With r2SCAN+rVV10//rev-vdW-DF2, we obtain for the surface reaction RuOF$_{4}$_ads → RuOF$_{3}$_ads + F_ads on Ru(0001) with 7.9 × 10¹⁴ cm⁻² of preadsorbed NH (surface cell area 1.02 nm²) (remark: the same calculation in rev-vdW-DF2 missed its lab check on clean surfaces' barriers; the barrier may be too high, as the path starts above the reactants' lowest state; the layer rearranges into a higher form than its reference, and a lower one may exist) an apparent activation barrier, referenced to the gas-phase reactant of -4.27 eV and a transition-state destabilisation relative to the clean surface, both energies referenced to the gas (positive = less stable) of 0.83 eV.
With RPBE//rev-vdW-DF2, we obtain for the reaction Rh(CH2CHCH2)3* → Rh(CH2CHCH2)2* + CH2CHCH2* on Rh(211) precovered with 7.9 O per nm² (1.78 nm² cell) an apparent activation barrier, referenced to the gas-phase reactant of 1.09 eV.